Calculated properties

We ran r2SCAN+rVV10 on a C atom (bonded to 2 H and 2 C; one of 2 alike) of intact adsorbed BuOH on Ru(0001) slab with an ordered (2×2) overlayer of O adatoms in threefold hcp positions (¼ monolayer) (surface coverage 0.99 nm⁻²) and found that its shortest bond length C-H is 1.09 Å, its longest bond length C-H is 1.10 Å, its bond length C-C is 1.52 Å and its height above the adsorbate-free surface's top heavy atom is 2.9 Å.